* amorphous InGaZnO4 (cooled at 3 K/ps), Ga atom (bonded to 4 O at 1.82 to 1.91 Å), defect-free, quenched sample 7: DFT-r2SCAN (remark: such values missed their lab check; a learned potential made the glass) ⁷¹Ga quadrupolar coupling constant C_Q 14.0 MHz, asymmetry parameter η of the electric field gradient tensor 0.37